First-principles data

Crystal & System & Theory & Result \\
\hline
gaseous Ru(PhEt)(chd) & name: (1,3-cyclohexadiene)(ethylbenzene)ruthenium & ωB97M-V//ωB97X-D3(BJ) & cation relaxation energy (E$_{relaxed}$ − E$_{neutral}$ geometry) -0.66 eV \\
gaseous Ru(EtCp)2 & name: bis(ethylcyclopentadienyl)ruthenium & ωB97M-V//ωB97X-D3(BJ) & cation relaxation energy (E$_{relaxed}$ − E$_{neutral}$ geometry) -0.20 eV \\
gaseous TaCl2Br2 & name: dibromodichlorotantalum & ωB97M-V//ωB97X-D3(BJ) & cation relaxation energy (E$_{relaxed}$ − E$_{neutral}$ geometry) -0.40 eV; E(anion//anion) − E(anion//neutral) -0.28 eV \\
gaseous Ru(CO)4(SMe2) & name: tetracarbonyl(dimethyl sulfide)ruthenium & ωB97M-V//ωB97X-D3(BJ) & cation relaxation energy (E$_{relaxed}$ − E$_{neutral}$ geometry) -1.03 eV \\
gaseous ZnCl(OCH2CF3) & name: chloro(2,2,2-trifluoroethoxo)zinc & ωB97M-V//ωB97X-D3(BJ) & cation relaxation energy (E$_{relaxed}$ − E$_{neutral}$ geometry) -0.39 eV \\
gaseous InMe2(OiPr) & name: isopropoxodimethylindium & ωB97M-V//ωB97X-D3(BJ) & cation relaxation energy (E$_{relaxed}$ − E$_{neutral}$ geometry) -0.78 eV \\
gaseous F2 & name: fluorine & ωB97M-V//ωB97X-D3(BJ) & cation relaxation energy (E$_{relaxed}$ − E$_{neutral}$ geometry) -0.25 eV \\
gaseous SiOI2 & name: diiodooxosilicon & ωB97M-V//ωB97X-D3(BJ) & cation relaxation energy (E$_{relaxed}$ − E$_{neutral}$ geometry) -0.41 eV; E(anion//anion) − E(anion//neutral) -1.29 eV \\